DFT results

At the transition-state theory on ωB97M-V//r2SCAN+rVV10 (no better than guessing on published processes) level, the initial uptake of tricarbonyl(trimethylenemethane)ruthenium after the inhibitor (dimethylamino)trimethylsilane (100 Pa; a full layer wherever it stays) on a-Si3N4 (4.3 NH2/nm², 4.3 NH/nm²) vs. a-SiO2 (4.1 OH/nm²) (p_precursor = 10 Pa) (remark: r2SCAN+rVV10 missed its lab check on sticking probabilities; first steps on ideal surfaces, not a film's selectivity; one patch of a glass that a learned potential made; the limits are for a further step that takes 1 s or no time; the reference surface relaxed to a lower form; the slab has a lower form; this approach missed its lab check on selectivity; uptake on SiO2 is rough) shows a lower limit of log10 of the uptake rate on Si3N4 over that on SiO2 (150 °C) of 18.9, a lower limit of log10 of the uptake rate on Si3N4 over that on SiO2 (250 °C) of 13.9, a upper limit of log10 of the uptake rate on Si3N4 over that on SiO2 (150 °C) of 22.0 and a upper limit of log10 of the uptake rate on Si3N4 over that on SiO2 (250 °C) of 18.0.